Formula & Symmetry & Functional & Density ρ [g/cm^3] & Energy relative to competing phases [meV atom⁻¹] & Cohesive energy of the solid [eV/atom] & D(E$_F$) [per eV per atom] \\
\hline
Ga$_4$O$_3$ & R-3m & r²SCAN & 5.24 & 261 & 4.10 & 0.17 \\